First-principles data

monoclinic Sn2Ni3CuSb (Cm), (0 1 0) face, thickness t = 8.0 Å
functional: HSE
remark: doubtful: it includes the strain energy of another functional's geometry
surface energy γ: 1.34 J m-2

monoclinic SnNb2Hf (P2_1/m), (1 0 0) face, thickness t = 12.7 Å
functional: SOGGA
E_vac − EF: 3.84 eV

Y6Rh5Ga (Immm), (001) surface, 21.7 Å film
functional: GGA-PBEsol
surface energy γ: 1.31 J m-2

L10 PtNi, W_{Ni}, site fraction 1/16
functional: r2SCAN+rVV10
density of states within about 0.4 eV of the Fermi energy: 0.998 states/eV per atom
spin polarisation in the vicinity of the Fermi level: -57.93 %
total spin moment per cell: 17.74 μB
highest spin magnetic moment among all atomic sites: 1.009 μB

Ti4PtZn (P4/mmm), (101) surface, 8.9 Å film
functional: WC
remark: doubtful: it includes the strain energy of another functional's geometry
surface energy γ: 2.27 J m-2

D022 niobium trialuminide, Pb_{Nb}, site fraction 1/9
functional: r²SCAN
density of states within about 0.4 eV of the Fermi energy: 0.263 states/eV per atom

trigonal VMo3S6Se2 (P3m1)
functional: HISS
highest spin magnetic moment among all atomic sites: 1.191 μB

trigonal Sn6Cu5Au (P-31m), (11-20) face, thickness t = 10.8 Å
functional: HSE
computed band gap Eg: 0.00 eV

WNi4 (I4/m)
functional: SevenNet-l3i5 (machine-learned potential)
formation energy per atom: -0.14 eV/atom

hexagonal CuAu2 (P-62m), (10-10) face, thickness t = 19.5 Å
functional: vdW-DF3-opt1
density of states within about 0.2 eV of the Fermi energy: 0.300 states/eV per atom

orthorhombic Rb2GeAs2 (Ibam)
functional: AM05
computed width of the largest electronic gap close to EF: 0.859 eV
computed E_LUMO − E_HOMO: 0.859 eV

tetragonal Ga3IrLa (I4mm), (1 0 0) face, thickness t = 4.3 Å
functional: SCAN+rVV10
remark: doubtful: it includes the strain energy of another functional's geometry
surface energy γ: 1.39 J m-2